First-principles data

NaLaTe2 (R-3m, no. 166) / PET-MAD-S 1.6 (machine-learned potential) / formation energy: -1.69 eV/atom
WRhCu4 (F-43m) / GGA-PBEsol / formation energy: 0.12 eV/atom
MgZn2S3 (P-4m2, no. 115) / r2SCAN+D3(BJ) / formation energy: -1.25 eV/atom
Ti2PdIn (P4/mmm, no. 123) / GGA-PBEsol / formation energy: -0.38 eV/atom
Zr2CSb (R-3m, no. 166) / r²SCAN / formation energy: -0.87 eV/atom
AlGa3P2Sb2 (Pm) / r²SCAN / formation energy: -0.35 eV/atom
Sn4PbSi3 (R3m, no. 160) / optB88-vdW / formation energy: 0.25 eV/atom
Ga4GeP2Se (I-42m) / SevenNet-0 (machine-learned potential) / formation energy: -0.35 eV/atom
Cs2ThPbS4 (P2/m, no. 10) / r2SCAN+SOC / formation energy: -1.62 eV/atom
Pt2CdGa2 (P-3m1) / GGA-PBEsol / formation energy: -0.47 eV/atom
C6N6O3 (P63/m) / MACE-MPA-0+D3(BJ) (machine-learned potential) / formation energy: 0.00 eV/atom
Cs4Au2SbP (Amm2, no. 38) / DFT-LDA / formation energy: -0.56 eV/atom
InSbSSe2 (P3m1, no. 156) / HSE06+D3(BJ) / formation energy: -0.49 eV/atom
LiHf2Ti (P4/mmm, no. 123) / RPA@r2SCAN / formation energy: 0.19 eV/atom
Ca4Zn4S5Se3 (P3m1) / SCAN+rVV10 (remark: doubtful: it includes the strain energy of another functional's geometry) / formation energy: -1.37 eV/atom
Cu3AsS2Se2 (C2, no. 5) / MS1 / formation energy: -0.13 eV/atom
HfSc2B6 (P6/mmm, no. 191) / HSE / formation energy: -0.98 eV/atom
B2NP (P-4m2, no. 115) / mBEEF / formation energy: -0.42 eV/atom
Au4Al (Cmmm, no. 65) / GGA-PBEsol / formation energy: -0.18 eV/atom
La4GaPS2 (P2/m) / GGA-PBEsol / formation energy: -1.60 eV/atom
LuCuO2 (P63/mmc, no. 194) / mBEEF / formation energy: -2.59 eV/atom
YAgAs (P-6m2) / GGA-PBEsol / formation energy: -0.74 eV/atom
ZrTiN2 (Pmma, no. 51) / r2SCAN+D3(BJ) / formation energy: -1.86 eV/atom
Ca2Au2AsP (P3m1) / r²SCAN (remark: doubtful) / formation energy: -1.00 eV/atom